Calculated properties

[HSE06 + SOC] orthorhombic Zr3N4: undoped a-axis Seebeck coefficient at 900 K = 1131 μV/K, intrinsic Seebeck coefficient along the b axis at 900 K = -412 μV/K, Seebeck coefficient Sc of the undoped material at 900 K = 271 μV/K
[r²SCAN + SOC] lanthanum bismuth oxide La3BiO3 (C2/m, #12) (remark: The undoped crystal's own electrons and holes change the coefficient by 10 μV/K or more up to 10¹⁸ per cm³ at 600 K and up to 10¹⁹ at 900 K, and the second set's often at heavier doping and lower temperature too. Those values hang on the gap, and on giving electrons and holes the same relaxation time. r2SCAN usually makes a gap too narrow): S (undoped, third-best conducting axis, 300 K) = -761 μV/K
[r²SCAN + SOC] Bi3SeS3 (P21/m) (remark: The undoped crystal's own electrons and holes change the coefficient by 10 μV/K or more up to 10²¹ per cm³ at 300 K, up to 10²¹ at 600 K and up to 10²¹ at 900 K, and the second set's often at heavier doping and lower temperature too. Those values, of which some even have their sign reversed, hang on the overlap, and on giving electrons and holes the same relaxation time. r2SCAN can close a real gap. HSE06 gives these bands no gap): intrinsic Seebeck coefficient at room temperature = -2 μV/K
[r²SCAN + SOC] Ba2YGeS5 (Cmc21) (remark: The undoped crystal's own electrons and holes change the coefficient by 10 μV/K or more up to 10²¹ per cm³ at 300 K, up to 10²¹ at 600 K and up to 10²¹ at 900 K, and the second set's often at heavier doping and lower temperature too. Those values, of which some even have their sign reversed, hang on the overlap, and on giving electrons and holes the same relaxation time. r2SCAN can close a real gap): undoped a-axis Seebeck coefficient at room temperature = 0 μV/K, intrinsic Seebeck coefficient along the b axis at room temperature = -3 μV/K
[r²SCAN + SOC] orthorhombic SiP (Cmc21): undoped a-axis Seebeck coefficient at 600 K = -886 μV/K, intrinsic Seebeck coefficient along the b axis at 600 K = -1075 μV/K, Seebeck coefficient Sc of the undoped material at 600 K = 305 μV/K
[r²SCAN + SOC] Ca4GeN4 (P2_1/c, #14): intrinsic Seebeck coefficient at 900 K = -967 μV/K
[r²SCAN + SOC] orthorhombic Ru2Si3 (remark: The undoped crystal's own electrons and holes change the coefficient by 10 μV/K or more up to 10¹⁸ per cm³ at 900 K, and the second set's often at heavier doping and lower temperature too. Those values hang on the gap, and on giving electrons and holes the same relaxation time. HSE06 gives these bands a gap of 1.08 eV): intrinsic Seebeck coefficient at room temperature = 650 μV/K
[HSE06 + SOC] ScAgSeS (R3m, #160): intrinsic Seebeck coefficient at 900 K = 31 μV/K
[HSE06 + SOC] Ca5P3F (P63/mcm): intrinsic Seebeck coefficient at 900 K = 538 μV/K
[HSE06 + SOC] Ti2Pt2GaSb (I-42d): intrinsic Seebeck coefficient at 600 K = -78 μV/K, intrinsic Seebeck coefficient at 900 K = -84 μV/K
[HSE06 + SOC] orthorhombic BaSi2: intrinsic Seebeck coefficient along the b axis at 600 K = -447 μV/K
[r²SCAN + SOC] Sr2Cu2ZnO2S2 (I4/mmm): intrinsic Seebeck coefficient at 600 K = -521 μV/K
[r²SCAN + SOC] sodium niobium sulfide NaNbS2 (P6_3/mmc, #194) (remark: The undoped crystal's own electrons and holes change the coefficient by 10 μV/K or more up to 10¹⁹ per cm³ at 900 K, and the second set's often at heavier doping and lower temperature too. Those values hang on the gap, and on giving electrons and holes the same relaxation time. r2SCAN usually makes a gap too narrow. HSE06 gives these bands a gap of 1.12 eV): undoped a-axis Seebeck coefficient at 900 K = -8 μV/K
[HSE06 + SOC] AsTeSe3 (P2_1/m, #11): Seebeck coeff. (intrinsic, 2nd most conductive direction, 300 K) = 0 μV/K, Seebeck coeff. (intrinsic, 2nd most conductive direction, 600 K) = -1 μV/K, Seebeck coeff. (intrinsic, 2nd most conductive direction, 900 K) = 0 μV/K
[r²SCAN + SOC] MgSb2Te4 (R-3m, #166) (remark: The undoped crystal's own electrons and holes change the coefficient by 10 μV/K or more up to 10¹⁸ per cm³ at 600 K and up to 10¹⁹ at 900 K, and the second set's often at heavier doping and lower temperature too. Those values, of which some even have their sign reversed, hang on the gap, and on giving electrons and holes the same relaxation time. r2SCAN usually makes a gap too narrow. HSE06 gives these bands a gap of 0.48 eV): Seebeck coefficient Sc of the undoped material at 600 K = 36 μV/K
[HSE06 + SOC] IrGa2 (Cmcm): undoped a-axis Seebeck coefficient at room temperature = 0 μV/K, undoped a-axis Seebeck coefficient at 600 K = 1 μV/K, undoped a-axis Seebeck coefficient at 900 K = 3 μV/K